DFT results

Calculations on Mg2Fe6Ni6As7 (space group P-6) with r²SCAN yield a formation energy of -0.19 eV/atom. With r²SCAN+rVV10, we obtain for monoclinic CrXeF6 (space group P21/c) a B0 of 17 GPa. Calculations on Cu3InAlBi3 (space group P-1) (no spin) with r²SCAN+rVV10 yield a mass density of 8.52 g/cm3, an atomisation energy per atom of 3.37 eV/atom and a density of states at the Fermi energy of 0.254 per eV per atom. Calculations on SrFe2As2 (space group I4/mmm) with r²SCAN yield a computed Eg of 0.00 eV. With r²SCAN+rVV10, we obtain for α-B2O3 (space group P3121) (remark: without LO-TO splitting) a highest phonon wavenumber at q = 0 (without LO–TO splitting) of 1472 cm⁻¹. Calculations on orthorhombic Ba2SnGeO6 (space group P212121) with r²SCAN yield a V/N of 16.0 Å^3/atom. With r²SCAN+U, we obtain for orthorhombic VOF (space group P212121) a formation energy of -2.73 eV/atom. With r²SCAN, we obtain for monoclinic TiGeO4 (space group P2/c) a B0 of 248 GPa. With r²SCAN, we obtain for orthorhombic Zr5Al3C2 (space group Cmcm) a V/N of 17.3 Å^3/atom. With r²SCAN+rVV10, we obtain for CdZn2TeSe2 (space group Cmc21) a computed Eg of 1.54 eV. Calculations on hexagonal TiFe2GaC2 (space group P63/mmc) with GGA-PBEsol yield a net magnetic moment μ of 0.00 μ_B/atom. With the RPA on the spins' coupling (on r²SCAN+U's orbitals), we obtain for La4MgMo2O12 (space group P-1) a RPA ferromagnetic stabilization energy of -3 meV per magnetic atom. With HSE06+TS (on r²SCAN+rVV10's structures), we obtain for tetragonal ZrSn2O4 (space group I4/mmm) (scheme: MBD-FI, parts: layers) an exfoliation energy from HSE06 with the Tkatchenko–Scheffler correction of 49.2 meV/Å^2. With r²SCAN+U, we obtain for orthorhombic Mg2ZrV2O6 (space group Pnma) a computed smallest direct band-gap energy Eg,dir of 2.65 eV. With r²SCAN, we obtain for cubic MgMn2Zn(100) surface (space group F-43m) a surface energy per unit area of 1.41 J m⁻². Calculations on CaCd2Cl6 (space group P-31m) with r²SCAN yield a net magnetic moment μ of 0.00 μ_B/atom. With r²SCAN+rVV10, we obtain for cubic Pb7SnTe8 (space group Fm-3m) a B0 of 45 GPa. With r²SCAN, we obtain for cubic Ti2C (space group Fd-3m) a B0 of 148 GPa. Calculations on tetragonal K2CuTiO4(112) surface (space group P-4n2) with r²SCAN+rVV10 yield a surface energy per unit area of 0.49 J m⁻². With r²SCAN, we obtain for triclinic CsCe(BN2)(CN2) (space group P-1) a computed smallest direct band-gap energy Eg,dir of 1.51 eV. With r²SCAN, we obtain for Fe6Be7 (space group R-3m) a net magnetic moment μ of 1.09 μ_B/atom. With r²SCAN+rVV10, we obtain for triclinic ZrNbMoS5 (space group P1) a mass density of 4.87 g/cm3 and an atomisation energy per atom of 5.63 eV/atom. Calculations on rhombohedral MgW2MoN6 (space group R3m) with GGA-PBEsol yield a formation energy of -0.72 eV/atom. With r²SCAN, we obtain for monoclinic NiGa2ZrN4 (space group Cm) a formation energy of -0.75 eV/atom. Calculations on hexagonal VRuAs (space group P-62m) with GGA-PBEsol yield a largest site-resolved magnetic moment of 1.28 μB, a saturation magnetisation μ_0M_s of 0.00 T, an unsigned degree of spin polarisation at EF of 0.00 % and a min(E_non-FM) − EFM of -15 meV per magnetic atom. With r²SCAN, we obtain for monoclinic SrZnSb3 (space group C2/m) a V/N of 29.2 Å^3/atom. With r²SCAN, we obtain for the (111) surface of Ni2Th7N5 (space group Cmmm) (no spin) a surface energy per unit area of 1.18 J m⁻². Calculations on MgB8H6 (space group C2/m) with r²SCAN yield a formation energy of -0.22 eV/atom. Calculations on triclinic Li2Ti2VN5 (space group P-1) with r²SCAN yield a mass density of 3.56 g/cm3, a formation energy ΔEcp relative to the most competing phases of 17 meV/atom and an atomisation energy per atom of 5.47 eV/atom. Calculations on orthorhombic MgMo2N4 (space group Pmma) with r²SCAN yield a mass density of 5.85 g/cm3, a formation energy ΔEcp relative to the most competing phases of 301 meV/atom, an atomisation energy per atom of 5.09 eV/atom and a density of states at the Fermi energy of 0.49 per eV per atom. Calculations on Li3IrH6 (space group P-31m) (start: r²SCAN) with G0W0@r²SCAN yield a minimum direct G0W0 band gap (r2SCAN starting point) of 6.10 eV and a minimum direct gap minus fundamental gap from G0W0 on top of r2SCAN of 0.16 eV. With r²SCAN, we obtain for orthorhombic Sc2Pd3PtGa2 (space group Pmc21) a formation energy of -0.94 eV/atom.